Relaxed structures from a DFT study of Zr(NMe2)4 adsorbed on bare TiN(111), ending in Ti

They can include metastable forms and reference structures, such as a clean host or a free molecule. Learned potentials proposed many of the starting structures, and made any amorphous part.

A slab (C8H24N61O19Ti76Zr, net moment 12.4 μB), relaxed in r2SCAN+rVV10 with the first 76 atoms held:
189
Lattice="13.0203 0 0 -6.5102 11.2759 0 0 0 32" pbc="T T F"
O 1.713 0.198 5
O 6.853 0.791 5
O 11.992 1.385 5
O 4.112 1.978 5
O 9.251 2.572 5
O 1.371 3.165 5
O 6.51 3.759 5
O -1.371 4.352 5
O 3.769 4.946 5
O 8.909 5.539 5
O 1.028 6.133 5
O 6.168 6.726 5
O -1.713 7.319 5
O 3.426 7.913 5
O -4.454 8.506 5
O 0.685 9.1 5
O 5.825 9.693 5
O -2.056 10.287 5
O 3.084 10.88 5
Ti 3.426 0.396 5.95
Ti 8.566 0.989 5.95
Ti 0.685 1.583 5.95
Ti 5.825 2.176 5.95
Ti 10.964 2.769 5.95
Ti 3.084 3.363 5.95
Ti 8.223 3.957 5.95
Ti 0.343 4.55 5.95
Ti 5.482 5.143 5.95
Ti -2.398 5.737 5.95
Ti 2.741 6.33 5.95
Ti 7.881 6.924 5.95
Ti 0 7.517 5.95
Ti 5.14 8.111 5.95
Ti -2.741 8.704 5.95
Ti 2.398 9.298 5.95
Ti -5.482 9.891 5.95
Ti -0.343 10.485 5.95
Ti 4.797 11.078 5.95
N 0 0 7.17
N 5.14 0.594 7.17
N 10.279 1.187 7.17
N 2.398 1.78 7.17
N 7.538 2.374 7.17
N -0.343 2.967 7.17
N 4.797 3.561 7.17
N 9.937 4.154 7.17
N 2.056 4.748 7.17
N 7.195 5.341 7.17
N -0.685 5.935 7.17
N 4.454 6.528 7.17
N -3.426 7.122 7.17
N 1.713 7.715 7.17
N 6.853 8.309 7.17
N -1.028 8.902 7.17
N 4.112 9.495 7.17
N -3.769 10.089 7.17
N 1.371 10.682 7.17
Ti 1.713 0.198 8.389
Ti 6.853 0.791 8.389
Ti 11.992 1.385 8.389
Ti 4.112 1.978 8.389
Ti 9.251 2.572 8.389
Ti 1.371 3.165 8.389
Ti 6.51 3.759 8.389
Ti -1.371 4.352 8.389
Ti 3.769 4.946 8.389
Ti 8.909 5.539 8.389
Ti 1.028 6.133 8.389
Ti 6.168 6.726 8.389
Ti -1.713 7.319 8.389
Ti 3.426 7.913 8.389
Ti -4.454 8.506 8.389
Ti 0.685 9.1 8.389
Ti 5.825 9.693 8.389
Ti -2.056 10.287 8.389
Ti 3.084 10.88 8.389
N 3.425 0.4 9.628
N 8.568 0.991 9.627
N 0.683 1.587 9.63
N 5.826 2.177 9.625
N 10.968 2.771 9.629
N 3.079 3.363 9.631
N 8.226 3.956 9.627
N 0.341 4.547 9.63
N 5.483 5.144 9.623
N -2.396 5.733 9.629
N 2.737 6.328 9.627
N 7.88 6.925 9.622
N -0.001 7.517 9.626
N 5.138 8.11 9.623
N -2.742 8.706 9.624
N 2.397 9.299 9.623
N -5.482 9.895 9.625
N -0.343 10.487 9.624
N 4.798 11.083 9.629
Ti 0.009 0.004 10.868
Ti 5.138 0.597 10.866
Ti 10.271 1.2 10.87
Ti 2.392 1.772 10.874
Ti 7.544 2.376 10.871
Ti -0.338 2.97 10.895
Ti 4.794 3.563 10.859
Ti 9.932 4.145 10.87
Ti 2.046 4.757 10.874
Ti 7.197 5.345 10.863
Ti -0.676 5.936 10.87
Ti 4.452 6.526 10.862
Ti -3.427 7.124 10.857
Ti 1.71 7.715 10.865
Ti 6.849 8.312 10.859
Ti -1.029 8.905 10.862
Ti 4.111 9.498 10.857
Ti -3.77 10.094 10.867
Ti 1.37 10.685 10.865
N 1.712 0.199 12.111
N 6.853 0.793 12.081
N 11.994 1.386 12.079
N 4.112 1.981 12.074
N 9.248 2.572 12.119
N 1.366 3.166 12.086
N 6.512 3.76 12.075
N -1.369 4.353 12.08
N 3.767 4.947 12.074
N 8.908 5.541 12.07
N 1.024 6.133 12.109
N 6.165 6.727 12.078
N -1.715 7.322 12.07
N 3.425 7.912 12.072
N -4.455 8.507 12.069
N 0.684 9.104 12.076
N 5.823 9.694 12.069
N -2.055 10.289 12.079
N 3.083 10.88 12.071
Ti 3.45 0.391 13.211
Ti 8.554 0.965 13.213
Ti 5.826 2.182 13.203
Ti 3.093 3.365 13.176
Ti 8.207 3.975 13.21
Ti 5.486 5.139 13.203
Ti -2.406 5.751 13.175
Ti 2.756 6.341 13.206
Ti 7.882 6.931 13.199
Ti -0.009 7.545 13.201
Ti 5.136 8.111 13.2
Ti -2.746 8.701 13.201
Ti 2.403 9.292 13.199
Ti -5.484 9.866 13.197
Ti -0.342 10.485 13.208
Ti 4.794 11.064 13.174
Ti 0.672 1.587 13.29
Ti 10.985 2.772 13.267
Ti 0.331 4.542 13.295
N 10.43 2.701 15.415
N 0.95 1.21 15.498
H 8.784 1.333 15.458
H 8.521 3.67 15.469
N 0.515 4.954 15.505
H 2.939 0.431 15.552
H 10.406 0.577 15.588
H 9.934 4.763 15.614
H 2.278 6.158 15.571
H 2.826 2.208 15.686
H 2.566 4.402 15.698
H 0.011 7.019 15.741
H -5.587 10.358 15.717
Zr -0.387 2.952 15.788
H -1.364 5.907 15.816
H 5.845 11.135 15.811
C 9.82 1.456 15.869
C 9.558 3.774 15.883
C 2.334 1.273 15.966
C 1.876 5.201 15.98
C -0.312 6.016 16.088
C -6.124 11.262 16.075
H 9.67 1.426 16.957
H 9.407 3.754 16.972
H 2.41 1.151 17.057
H 1.917 5.33 17.072
H -0.235 6.027 17.186
H -6.038 11.257 17.173
H 1.358 3.147 17.651
N -0.738 2.9 17.856
C 0.585 3.051 18.43
H 10.3 2.662 18.498
C 11.303 2.776 18.905
H 0.878 2.186 19.046
H 0.671 3.952 19.058
H 11.502 1.904 19.548
H -1.724 3.66 19.563

A slab (C8H24N61O19Ti76Zr, net moment 12.4 μB), relaxed in r2SCAN+rVV10 with the first 76 atoms held:
189
Lattice="13.0203 0 0 -6.5102 11.2759 0 0 0 32" pbc="T T F"
O 1.713 0.198 5
O 6.853 0.791 5
O 11.992 1.385 5
O 4.112 1.978 5
O 9.251 2.572 5
O 1.371 3.165 5
O 6.51 3.759 5
O -1.371 4.352 5
O 3.769 4.946 5
O 8.909 5.539 5
O 1.028 6.133 5
O 6.168 6.726 5
O -1.713 7.319 5
O 3.426 7.913 5
O -4.454 8.506 5
O 0.685 9.1 5
O 5.825 9.693 5
O -2.056 10.287 5
O 3.084 10.88 5
Ti 3.426 0.396 5.95
Ti 8.566 0.989 5.95
Ti 0.685 1.583 5.95
Ti 5.825 2.176 5.95
Ti 10.964 2.769 5.95
Ti 3.084 3.363 5.95
Ti 8.223 3.957 5.95
Ti 0.343 4.55 5.95
Ti 5.482 5.143 5.95
Ti -2.398 5.737 5.95
Ti 2.741 6.33 5.95
Ti 7.881 6.924 5.95
Ti 0 7.517 5.95
Ti 5.14 8.111 5.95
Ti -2.741 8.704 5.95
Ti 2.398 9.298 5.95
Ti -5.482 9.891 5.95
Ti -0.343 10.485 5.95
Ti 4.797 11.078 5.95
N 0 0 7.17
N 5.14 0.594 7.17
N 10.279 1.187 7.17
N 2.398 1.78 7.17
N 7.538 2.374 7.17
N -0.343 2.967 7.17
N 4.797 3.561 7.17
N 9.937 4.154 7.17
N 2.056 4.748 7.17
N 7.195 5.341 7.17
N -0.685 5.935 7.17
N 4.454 6.528 7.17
N -3.426 7.122 7.17
N 1.713 7.715 7.17
N 6.853 8.309 7.17
N -1.028 8.902 7.17
N 4.112 9.495 7.17
N -3.769 10.089 7.17
N 1.371 10.682 7.17
Ti 1.713 0.198 8.389
Ti 6.853 0.791 8.389
Ti 11.992 1.385 8.389
Ti 4.112 1.978 8.389
Ti 9.251 2.572 8.389
Ti 1.371 3.165 8.389
Ti 6.51 3.759 8.389
Ti -1.371 4.352 8.389
Ti 3.769 4.946 8.389
Ti 8.909 5.539 8.389
Ti 1.028 6.133 8.389
Ti 6.168 6.726 8.389
Ti -1.713 7.319 8.389
Ti 3.426 7.913 8.389
Ti -4.454 8.506 8.389
Ti 0.685 9.1 8.389
Ti 5.825 9.693 8.389
Ti -2.056 10.287 8.389
Ti 3.084 10.88 8.389
N 3.426 0.394 9.622
N 8.564 0.99 9.621
N 0.684 1.585 9.622
N 5.822 2.179 9.627
N 10.965 2.772 9.622
N 3.088 3.365 9.626
N 8.22 3.962 9.624
N 0.342 4.551 9.622
N 5.482 5.147 9.634
N -2.402 5.742 9.627
N 2.747 6.332 9.625
N 7.879 6.924 9.634
N 0.002 7.519 9.623
N 5.141 8.11 9.634
N -2.743 8.702 9.628
N 2.402 9.299 9.627
N -5.484 9.887 9.624
N -0.343 10.484 9.624
N 4.795 11.075 9.625
Ti 13.016 0.004 10.854
Ti 5.137 0.593 10.858
Ti 10.275 1.192 10.857
Ti 2.397 1.78 10.858
Ti 7.533 2.373 10.857
Ti -0.343 2.97 10.859
Ti 4.8 3.576 10.881
Ti 9.934 4.162 10.858
Ti 2.058 4.748 10.857
Ti 7.199 5.339 10.88
Ti -0.683 5.939 10.86
Ti 4.45 6.531 10.881
Ti -3.441 7.123 10.883
Ti 1.716 7.721 10.86
Ti 6.856 8.316 10.879
Ti -1.027 8.904 10.862
Ti 4.118 9.486 10.882
Ti -3.769 10.085 10.86
Ti 1.369 10.685 10.861
N 1.714 0.203 12.064
N 6.852 0.786 12.072
N 11.993 1.392 12.068
N 4.11 1.979 12.071
N 9.251 2.57 12.064
N 1.367 3.166 12.072
N 6.505 3.76 12.099
N -1.37 4.353 12.072
N 3.774 4.944 12.105
N 8.906 5.542 12.107
N 1.025 6.135 12.065
N 6.163 6.727 12.085
N -1.714 7.321 12.075
N 3.43 7.917 12.108
N -4.456 8.506 12.112
N 0.681 9.102 12.076
N 5.82 9.695 12.096
N -2.055 10.288 12.075
N 3.082 10.882 12.072
Ti 3.423 0.4 13.198
Ti 8.568 0.991 13.199
Ti 0.69 1.583 13.199
Ti 5.825 2.145 13.197
Ti 10.962 2.764 13.197
Ti 3.065 3.341 13.204
Ti 8.229 3.939 13.174
Ti 0.342 4.555 13.2
Ti -2.369 5.728 13.205
Ti 2.732 6.325 13.173
Ti 0.001 7.511 13.199
Ti -2.715 8.719 13.207
Ti 2.375 9.314 13.208
Ti -5.486 9.914 13.173
Ti -0.343 10.485 13.207
Ti 4.789 11.111 13.196
Ti 5.49 5.146 13.294
Ti 7.868 6.922 13.278
Ti 5.149 8.114 13.291
N 8.368 6.996 15.446
N 5.302 4.74 15.515
H -2.748 6.029 15.528
H -3.013 8.367 15.508
N 4.857 8.472 15.508
H 2.872 9.261 15.534
H 3.542 3.529 15.561
H 8.865 4.936 15.643
H -4.632 9.12 15.596
H 3.248 5.284 15.689
H 2.975 7.481 15.655
H 4.887 10.598 15.742
H 5.807 2.675 15.75
H 7.18 3.788 15.832
Zr 6.182 6.737 15.809
H 6.471 9.818 15.85
C 9.235 5.923 15.928
C -4.052 8.246 15.902
C 3.466 8.413 15.95
C 3.937 4.485 15.975
C 6.128 3.678 16.101
C 5.417 9.692 16.102
H 9.357 5.938 17.02
H -3.933 8.286 16.994
H 3.369 8.527 17.041
H 3.885 4.353 17.067
H 6.047 3.666 17.199
H 5.317 9.686 17.198
H 4.418 6.539 17.647
N 6.512 6.793 17.876
C 5.182 6.641 18.435
H 8.485 7.043 18.544
C 7.477 6.927 18.939
H 4.879 7.507 19.043
H 5.091 5.742 19.065
H 7.478 6.046 19.6
H 7.265 7.801 19.573

A slab (C8H24N61O19Ti76Zr, net moment 9.5 μB), relaxed in r2SCAN+rVV10 with the first 76 atoms held:
189
Lattice="13.0203 0 0 -6.5102 11.2759 0 0 0 32" pbc="T T F"
O 1.713 0.198 5
O 6.853 0.791 5
O 11.992 1.385 5
O 4.112 1.978 5
O 9.251 2.572 5
O 1.371 3.165 5
O 6.51 3.759 5
O -1.371 4.352 5
O 3.769 4.946 5
O 8.909 5.539 5
O 1.028 6.133 5
O 6.168 6.726 5
O -1.713 7.319 5
O 3.426 7.913 5
O -4.454 8.506 5
O 0.685 9.1 5
O 5.825 9.693 5
O -2.056 10.287 5
O 3.084 10.88 5
Ti 3.426 0.396 5.95
Ti 8.566 0.989 5.95
Ti 0.685 1.583 5.95
Ti 5.825 2.176 5.95
Ti 10.964 2.769 5.95
Ti 3.084 3.363 5.95
Ti 8.223 3.957 5.95
Ti 0.343 4.55 5.95
Ti 5.482 5.143 5.95
Ti -2.398 5.737 5.95
Ti 2.741 6.33 5.95
Ti 7.881 6.924 5.95
Ti 0 7.517 5.95
Ti 5.14 8.111 5.95
Ti -2.741 8.704 5.95
Ti 2.398 9.298 5.95
Ti -5.482 9.891 5.95
Ti -0.343 10.485 5.95
Ti 4.797 11.078 5.95
N 0 0 7.17
N 5.14 0.594 7.17
N 10.279 1.187 7.17
N 2.398 1.78 7.17
N 7.538 2.374 7.17
N -0.343 2.967 7.17
N 4.797 3.561 7.17
N 9.937 4.154 7.17
N 2.056 4.748 7.17
N 7.195 5.341 7.17
N -0.685 5.935 7.17
N 4.454 6.528 7.17
N -3.426 7.122 7.17
N 1.713 7.715 7.17
N 6.853 8.309 7.17
N -1.028 8.902 7.17
N 4.112 9.495 7.17
N -3.769 10.089 7.17
N 1.371 10.682 7.17
Ti 1.713 0.198 8.389
Ti 6.853 0.791 8.389
Ti 11.992 1.385 8.389
Ti 4.112 1.978 8.389
Ti 9.251 2.572 8.389
Ti 1.371 3.165 8.389
Ti 6.51 3.759 8.389
Ti -1.371 4.352 8.389
Ti 3.769 4.946 8.389
Ti 8.909 5.539 8.389
Ti 1.028 6.133 8.389
Ti 6.168 6.726 8.389
Ti -1.713 7.319 8.389
Ti 3.426 7.913 8.389
Ti -4.454 8.506 8.389
Ti 0.685 9.1 8.389
Ti 5.825 9.693 8.389
Ti -2.056 10.287 8.389
Ti 3.084 10.88 8.389
N 3.426 0.395 9.624
N 8.57 0.99 9.626
N 0.681 1.583 9.625
N 5.82 2.176 9.622
N 10.959 2.77 9.632
N 3.084 3.364 9.623
N 8.225 3.96 9.626
N 0.342 4.549 9.624
N 5.479 5.144 9.627
N -2.4 5.736 9.627
N 2.744 6.334 9.624
N 7.879 6.926 9.627
N 0.002 7.521 9.624
N 5.14 8.114 9.63
N -2.737 8.704 9.625
N 2.403 9.301 9.63
N -5.483 9.891 9.623
N -0.341 10.483 9.627
N 4.797 11.081 9.633
Ti 2.404 1.786 10.843
Ti 5.139 0.589 10.861
Ti 10.275 1.192 10.88
Ti 7.538 2.377 10.854
Ti -0.361 2.98 10.853
Ti 4.788 3.561 10.867
Ti 9.942 4.15 10.884
Ti 2.062 4.753 10.858
Ti 7.187 5.345 10.865
Ti -0.688 5.944 10.86
Ti 4.456 6.535 10.86
Ti -3.429 7.126 10.863
Ti 1.718 7.719 10.862
Ti 6.849 8.316 10.87
Ti -1.024 8.902 10.866
Ti 4.123 9.509 10.886
Ti -3.767 10.091 10.865
Ti 1.369 10.686 10.865
Ti 6.512 11.262 10.865
N 1.362 3.19 12.043
N 1.715 0.192 12.064
N 6.857 0.79 12.069
N 11.99 1.4 12.059
N 4.11 1.972 12.092
N 9.262 2.578 12.099
N 6.496 3.761 12.072
N -1.372 4.348 12.095
N 3.761 4.934 12.093
N 8.908 5.541 12.081
N 1.034 6.133 12.065
N 6.163 6.719 12.082
N -1.715 7.328 12.082
N 3.429 7.908 12.081
N -4.453 8.508 12.08
N 0.681 9.102 12.085
N 5.824 9.701 12.136
N -2.051 10.286 12.085
N 3.091 10.885 12.101
Ti 3.418 0.379 13.2
Ti 8.563 1 13.187
Ti 0.7 1.599 13.155
Ti 5.85 2.171 13.176
Ti 8.197 3.961 13.191
Ti 0.344 4.559 13.186
Ti 5.454 5.129 13.203
Ti -2.391 5.754 13.205
Ti 2.736 6.317 13.198
Ti 7.881 6.925 13.2
Ti 0.006 7.498 13.201
Ti 5.136 8.075 13.201
Ti -2.743 8.708 13.211
Ti 2.391 9.286 13.201
Ti -5.454 9.911 13.202
Ti -0.34 10.502 13.211
Ti 10.977 2.772 13.326
Ti 3.033 3.299 13.276
Ti 4.822 11.11 13.289
H 3.894 2.324 14.771
N 1.668 2.542 14.939
H 2.86 0.784 15.167
C 2.918 1.905 15.286
H 7.078 9.921 15.33
H 0.879 4.514 15.379
H 5.785 8.631 15.356
N 5.062 10.663 15.434
N 10.87 2.879 15.591
Zr -0.506 1.393 15.702
H 9.339 1.413 15.715
C 6.07 9.65 15.713
H -1.141 4.753 15.768
C 1.298 3.618 15.872
H 10.142 4.818 16.046
H 3.024 10.873 16.029
H 8.817 3.041 16.12
C 9.651 2.333 16.211
C -1.977 4.207 16.206
H 3.663 9.244 16.151
H 3.222 2.051 16.329
C 3.913 10.306 16.288
H 2.17 3.992 16.415
H 0.572 3.303 16.654
H 6.237 9.521 16.793
H -4.379 10.802 16.902
H 9.786 2.124 17.288
H -1.826 4.139 17.297
N 0.554 0.817 17.406
H 4.148 10.457 17.355
C 1.703 0.025 17.774
H 2.495 0.637 18.238
H -0.924 2.05 18.274
H -5.07 10.524 18.508
C -0.039 1.457 18.562
H 0.654 2.15 19.067
H -0.383 0.728 19.311

A slab (C8H24N61O19Ti76Zr, net moment 5.2 μB), relaxed in r2SCAN+rVV10 with the first 76 atoms held:
189
Lattice="13.0203 0 0 -6.5102 11.2759 0 0 0 32" pbc="T T F"
O 1.713 0.198 5
O 6.853 0.791 5
O 11.992 1.385 5
O 4.112 1.978 5
O 9.251 2.572 5
O 1.371 3.165 5
O 6.51 3.759 5
O -1.371 4.352 5
O 3.769 4.946 5
O 8.909 5.539 5
O 1.028 6.133 5
O 6.168 6.726 5
O -1.713 7.319 5
O 3.426 7.913 5
O -4.454 8.506 5
O 0.685 9.1 5
O 5.825 9.693 5
O -2.056 10.287 5
O 3.084 10.88 5
Ti 3.426 0.396 5.95
Ti 8.566 0.989 5.95
Ti 0.685 1.583 5.95
Ti 5.825 2.176 5.95
Ti 10.964 2.769 5.95
Ti 3.084 3.363 5.95
Ti 8.223 3.957 5.95
Ti 0.343 4.55 5.95
Ti 5.482 5.143 5.95
Ti -2.398 5.737 5.95
Ti 2.741 6.33 5.95
Ti 7.881 6.924 5.95
Ti 0 7.517 5.95
Ti 5.14 8.111 5.95
Ti -2.741 8.704 5.95
Ti 2.398 9.298 5.95
Ti -5.482 9.891 5.95
Ti -0.343 10.485 5.95
Ti 4.797 11.078 5.95
N 0 0 7.17
N 5.14 0.594 7.17
N 10.279 1.187 7.17
N 2.398 1.78 7.17
N 7.538 2.374 7.17
N -0.343 2.967 7.17
N 4.797 3.561 7.17
N 9.937 4.154 7.17
N 2.056 4.748 7.17
N 7.195 5.341 7.17
N -0.685 5.935 7.17
N 4.454 6.528 7.17
N -3.426 7.122 7.17
N 1.713 7.715 7.17
N 6.853 8.309 7.17
N -1.028 8.902 7.17
N 4.112 9.495 7.17
N -3.769 10.089 7.17
N 1.371 10.682 7.17
Ti 1.713 0.198 8.389
Ti 6.853 0.791 8.389
Ti 11.992 1.385 8.389
Ti 4.112 1.978 8.389
Ti 9.251 2.572 8.389
Ti 1.371 3.165 8.389
Ti 6.51 3.759 8.389
Ti -1.371 4.352 8.389
Ti 3.769 4.946 8.389
Ti 8.909 5.539 8.389
Ti 1.028 6.133 8.389
Ti 6.168 6.726 8.389
Ti -1.713 7.319 8.389
Ti 3.426 7.913 8.389
Ti -4.454 8.506 8.389
Ti 0.685 9.1 8.389
Ti 5.825 9.693 8.389
Ti -2.056 10.287 8.389
Ti 3.084 10.88 8.389
N 3.426 0.395 9.624
N 8.566 0.994 9.628
N 0.687 1.583 9.628
N 5.821 2.177 9.63
N 10.968 2.771 9.626
N 3.081 3.363 9.625
N 8.214 3.958 9.625
N 0.341 4.545 9.624
N 5.482 5.146 9.628
N -2.398 5.735 9.625
N 2.74 6.333 9.628
N 7.878 6.925 9.633
N 0.004 7.519 9.621
N 5.144 8.117 9.628
N -2.739 8.697 9.625
N 2.401 9.306 9.625
N -5.482 9.892 9.628
N -0.343 10.489 9.629
N 4.798 11.083 9.627
Ti 13.011 0 10.874
Ti 5.129 0.597 10.876
Ti 10.277 1.203 10.872
Ti 2.415 1.778 10.866
Ti 7.529 2.376 10.867
Ti -0.332 2.954 10.876
Ti 4.797 3.571 10.851
Ti 9.918 4.156 10.858
Ti 2.038 4.764 10.851
Ti 7.183 5.341 10.874
Ti -0.678 5.935 10.854
Ti 4.458 6.542 10.866
Ti -3.424 7.11 10.872
Ti 1.714 7.738 10.861
Ti 6.856 8.324 10.872
Ti -1.02 8.902 10.857
Ti 4.116 9.501 10.867
Ti -3.758 10.075 10.852
Ti 1.368 10.69 10.87
N 1.716 0.195 12.026
N -1.365 4.351 12.026
N 3.752 4.977 12.048
N 6.851 0.797 12.096
N 12.005 1.392 12.098
N 4.103 1.965 12.085
N 9.258 2.58 12.083
N 1.366 3.175 12.059
N 6.504 3.753 12.111
N 8.899 5.538 12.084
N 1.025 6.122 12.083
N 6.166 6.721 12.103
N -1.702 7.288 12.065
N 3.434 7.915 12.083
N -4.459 8.505 12.087
N 0.691 9.135 12.074
N 5.827 9.695 12.091
N -2.066 10.292 12.091
N 3.081 10.889 12.09
Ti 3.082 3.373 13.149
Ti 8.576 1.019 13.215
Ti 5.79 2.155 13.198
Ti 11.006 2.798 13.216
Ti 8.25 3.962 13.18
Ti -2.362 5.692 13.233
Ti 2.727 6.333 13.191
Ti 7.876 6.91 13.2
Ti 0.009 7.521 13.155
Ti 5.149 8.117 13.2
Ti -2.738 8.695 13.169
Ti 2.396 9.283 13.205
Ti -5.444 9.938 13.244
Ti -0.358 10.486 13.205
Ti 4.802 11.081 13.189
Ti 3.348 0.39 13.281
Ti 0.728 1.573 13.289
Ti 5.423 5.095 13.282
Ti 0.302 4.54 13.35
H -0.677 6.097 14.094
H -3.679 9.933 14.127
H 6.259 4.222 14.864
N 4.033 4.362 14.933
C 1.6 0.266 14.966
C -1.297 4.06 14.989
H 5.273 2.633 15.179
H -1.73 3.065 15.292
C 5.288 3.75 15.32
H -5.353 10.573 15.323
H 2.61 0.286 15.444
N 0.768 1.375 15.374
H -2 4.806 15.42
N 0.033 4.285 15.516
H 2.866 6.089 15.483
Zr 1.893 3.18 15.709
C 3.669 5.44 15.879
H 12.161 0.239 16.112
H 4.518 6.083 16.117
H -0.3 6.289 16.168
C -0.185 1.047 16.432
H 5.53 3.873 16.383
C 0.063 5.328 16.551
H 4.494 1.267 16.732
H -0.801 1.914 16.68
H 3.303 5.021 16.841
H 1.089 5.505 16.899
H 0.344 0.717 17.335
N 2.912 2.484 17.389
H -0.541 5.033 17.417
C 4.041 1.622 17.661
H 3.737 0.735 18.237
H 4.819 2.134 18.251
H 1.367 3.502 18.406
C 2.263 2.897 18.616
H 1.928 2.038 19.217
H 2.919 3.509 19.255

A slab (C8H24N61O19Ti76Zr, net moment 5.7 μB), relaxed in r2SCAN+rVV10 with the first 76 atoms held:
189
Lattice="13.0203 0 0 -6.5102 11.2759 0 0 0 32" pbc="T T F"
O 1.713 0.198 5
O 6.853 0.791 5
O 11.992 1.385 5
O 4.112 1.978 5
O 9.251 2.572 5
O 1.371 3.165 5
O 6.51 3.759 5
O -1.371 4.352 5
O 3.769 4.946 5
O 8.909 5.539 5
O 1.028 6.133 5
O 6.168 6.726 5
O -1.713 7.319 5
O 3.426 7.913 5
O -4.454 8.506 5
O 0.685 9.1 5
O 5.825 9.693 5
O -2.056 10.287 5
O 3.084 10.88 5
Ti 3.426 0.396 5.95
Ti 8.566 0.989 5.95
Ti 0.685 1.583 5.95
Ti 5.825 2.176 5.95
Ti 10.964 2.769 5.95
Ti 3.084 3.363 5.95
Ti 8.223 3.957 5.95
Ti 0.343 4.55 5.95
Ti 5.482 5.143 5.95
Ti -2.398 5.737 5.95
Ti 2.741 6.33 5.95
Ti 7.881 6.924 5.95
Ti 0 7.517 5.95
Ti 5.14 8.111 5.95
Ti -2.741 8.704 5.95
Ti 2.398 9.298 5.95
Ti -5.482 9.891 5.95
Ti -0.343 10.485 5.95
Ti 4.797 11.078 5.95
N 0 0 7.17
N 5.14 0.594 7.17
N 10.279 1.187 7.17
N 2.398 1.78 7.17
N 7.538 2.374 7.17
N -0.343 2.967 7.17
N 4.797 3.561 7.17
N 9.937 4.154 7.17
N 2.056 4.748 7.17
N 7.195 5.341 7.17
N -0.685 5.935 7.17
N 4.454 6.528 7.17
N -3.426 7.122 7.17
N 1.713 7.715 7.17
N 6.853 8.309 7.17
N -1.028 8.902 7.17
N 4.112 9.495 7.17
N -3.769 10.089 7.17
N 1.371 10.682 7.17
Ti 1.713 0.198 8.389
Ti 6.853 0.791 8.389
Ti 11.992 1.385 8.389
Ti 4.112 1.978 8.389
Ti 9.251 2.572 8.389
Ti 1.371 3.165 8.389
Ti 6.51 3.759 8.389
Ti -1.371 4.352 8.389
Ti 3.769 4.946 8.389
Ti 8.909 5.539 8.389
Ti 1.028 6.133 8.389
Ti 6.168 6.726 8.389
Ti -1.713 7.319 8.389
Ti 3.426 7.913 8.389
Ti -4.454 8.506 8.389
Ti 0.685 9.1 8.389
Ti 5.825 9.693 8.389
Ti -2.056 10.287 8.389
Ti 3.084 10.88 8.389
N 3.429 0.394 9.625
N 8.565 0.995 9.627
N 0.687 1.586 9.624
N 5.827 2.177 9.627
N 10.965 2.774 9.626
N 3.086 3.365 9.621
N 8.224 3.957 9.628
N 0.343 4.551 9.626
N 5.479 5.144 9.625
N -2.394 5.735 9.626
N 2.735 6.332 9.624
N 7.875 6.923 9.622
N -0.005 7.513 9.629
N 5.134 8.112 9.622
N -2.739 8.704 9.625
N 2.393 9.299 9.627
N -5.48 9.896 9.624
N -0.342 10.485 9.626
N 4.795 11.084 9.626
Ti -3.437 7.118 10.843
Ti -0.001 0.001 10.86
Ti 5.147 0.59 10.873
Ti 10.279 1.191 10.874
Ti 2.404 1.78 10.865
Ti 7.533 2.388 10.883
Ti -0.34 2.975 10.873
Ti 4.788 3.56 10.871
Ti 9.926 4.162 10.865
Ti 2.063 4.741 10.854
Ti 7.194 5.34 10.868
Ti -0.679 5.924 10.886
Ti 4.443 6.528 10.869
Ti 1.7 7.721 10.868
Ti 6.841 8.311 10.854
Ti -1.033 8.905 10.865
Ti 4.106 9.51 10.861
Ti -3.76 10.089 10.873
Ti 1.371 10.698 10.866
N 1.71 0.197 12.073
N 6.852 0.799 12.091
N 11.991 1.388 12.075
N 4.12 1.976 12.088
N 9.252 2.569 12.099
N 1.375 3.163 12.083
N 6.503 3.762 12.083
N -1.357 4.334 12.052
N 3.773 4.944 12.072
N 8.882 5.541 12.087
N 1.019 6.129 12.077
N 6.153 6.729 12.065
N -1.716 7.319 12.071
N 3.43 7.921 12.068
N -4.46 8.513 12.058
N 0.681 9.097 12.082
N 5.823 9.699 12.084
N -2.057 10.298 12.085
N 3.084 10.899 12.076
Ti 3.409 0.417 13.201
Ti 8.55 0.97 13.199
Ti 0.678 1.573 13.192
Ti 5.831 2.184 13.205
Ti 10.983 2.805 13.209
Ti 3.08 3.404 13.202
Ti 5.503 5.154 13.188
Ti -2.378 5.708 13.175
Ti 2.708 6.323 13.204
Ti 7.896 6.968 13.164
Ti 5.146 8.106 13.197
Ti -2.72 8.683 13.223
Ti 2.404 9.278 13.17
Ti -5.476 9.887 13.205
Ti -0.362 10.442 13.204
Ti 4.792 11.086 13.208
Ti 8.255 3.958 13.254
Ti 0.386 4.548 13.277
Ti -0.038 7.525 13.332
H 1.772 7.729 14.121
H -3.412 7.102 14.155
C 2.068 4.807 14.835
N 9.975 4.423 14.929
C -1.084 8.925 14.869
H 11.395 2.766 15.214
H 2.797 4.026 15.198
H 2.535 5.765 15.216
H -2.161 8.957 15.22
H 7.825 4.159 15.291
H -0.649 9.875 15.28
N -0.386 7.789 15.417
N 0.774 4.561 15.457
H 8.481 5.832 15.518
C 8.72 4.774 15.621
C 10.523 3.284 15.694
Zr -1.021 5.771 15.698
H 1.242 2.53 15.899
H 9.763 2.539 15.935
H 1.328 8.805 16.142
C 0.858 3.434 16.399
C 0.574 8.081 16.478
H -2.088 3.635 16.663
H 8.783 4.548 16.691
H -3.393 7.665 16.701
H -0.116 3.185 16.82
H 1.122 7.168 16.752
H 1.533 3.679 17.228
N -2.084 6.199 17.446
H 0.065 8.464 17.369
C -3.126 7.18 17.645
H 8.975 6.731 18.056
H -2.813 7.967 18.348
H -0.898 4.837 18.53
C -1.735 5.532 18.68
H -2.574 4.949 19.094
H -1.423 6.245 19.458
